We ran MS2 on cubic InB$_{3}$As$_{4}$ [P$\bar{4}$3m] and found that its calculated smallest direct gap is 0.171 eV.

When a 2D form of MnCdCl$_{4}$ is calculated with DFT (PBEsol), the magnetic moment is 0.83 μB/atom.

When Cd2Zn3S3Te2 [R3m] (-0.5% biaxial strain in the (11-20) plane) is calculated with DFT (PBEsol), the energy relative to the unstrained cell is 0.386 meV/atom and the mean in-plane stress, positive in tension is -0.428 GPa.

We ran GW (G₀W₀@PBE) on tetragonal KLiSe [P4/nmm] (uniaxial strain ε = +0.8% along [100]) and found that its calculated smallest direct gap is 4.256 eV.

When rhombohedral Ga$_{2}$Al$_{2}$N$_{3}$As [R3m] is calculated with DFT (PBE), the formation energy is -0.52 eV/atom.

We ran EAM (force field) on TaCoW2 [F-43m] (+1% biaxial strain in the (001) plane) (remark: not the ground state) and found that its volume is 15.7 Å³/atom.

When TaMo [R-3m] (+3% biaxial strain in the (0001) plane) is calculated with DFT (PBEsol), the density of states within about 0.2 eV of the Fermi level is 0.790 states/eV per atom and the mean in-plane stress, positive in tension is 9.914 GPa.

When orthorhombic Fe$_{2}$PtNi [Cmmm] is calculated with DFT (PBEsol), the magnetic moment is 1.59 μB/atom.

We ran DFT-LDA on trigonal Sn$_{2}$SSe$_{3}$ [P3m1] and found that its density of states within about 0.2 eV of the Fermi level is 0.426 states/eV per atom.

We ran DFT-LDA on GeSi3 [R3m] and found that its volume is 20.1 Å³/atom.

When tetragonal Ca$_{2}$PbHfO$_{6}$ [I4/m] is calculated with DFT (PBEsol), the formation energy is -2.59 eV/atom.

We ran DFT (PBE) on rhombohedral CdSnSbBi [R3m] and found that its density of states within about 0.2 eV of the Fermi level is 0.192 states/eV per atom and its mean Fermi velocity is 4.542 10⁵ m/s.

We ran r2SCAN meta-GGA on YSc2N3 [I4/mmm] and found that its bulk modulus is 190 GPa.

When a 2D form of WSSe (-1% equibiaxial in-plane strain) is calculated with r2SCAN+SOC, the energy relative to the unstrained cell is 3.446 meV/atom and the mean in-plane stress, positive in tension is -1.800 N/m.

When orthorhombic SrCaMn$_{4}$O$_{8}$ [Immm] is calculated with r2SCAN meta-GGA, the largest spin moment on one atom is 3.570 μB.

When orthorhombic AlB$_{5}$N$_{6}$ [Amm2] (at a pressure of 1.5 GPa) is calculated with rev-vdW-DF2, the calculated band gap is 2.08 eV.

When Cd3B2Ge3C2 [P-6m2] (at 6 GPa) is calculated with r2SCAN meta-GGA, the density of states within about 0.2 eV of the Fermi level is 0.301 states/eV per atom.

When Ge6C5 [C2/m] is calculated with MACE-MPA-0 (machine-learned potential) (remark: without LO-TO splitting), the highest zone-center phonon is 567 cm-1.

We ran PET-OMat-S (machine-learned potential) on orthorhombic ZrTaNbN$_{3}$ [Imm2] and found that its formation energy is -1.24 eV/atom.

When rhombohedral Ni$_{4}$GeSi$_{3}$ [R3] (-1.2% isotropic strain within the (0001) plane) is calculated with r2SCAN meta-GGA, the volume is 11.4 Å³/atom.

We ran DFT (PBE) on trigonal Ti$_{2}$V$_{3}$MoN$_{6}$ [P3m1] (at a pressure of 15 GPa) and found that its density of states within about 0.4 eV of the Fermi level is 0.645 states/eV per atom.

When β-Ga2Se3 [Cc] is calculated with DFT (PBEsol), the shortest distance from Se to its first shell of neighbours is 2.356 Å and the longest distance from Se to its first shell of neighbours is 2.472 Å.

We ran CHGNet 0.3.0 (machine-learned potential) on tetragonal HfZrO$_{4}$ [P$\bar{4}$m2] (at a pressure of 3 GPa) and found that its volume is 11.3 Å³/atom.

We ran PBEsol+SOC on Cd2PH [P-6m2] (at 6 GPa) and found that its density of states within about 0.2 eV of the Fermi level is 0.090 states/eV per atom.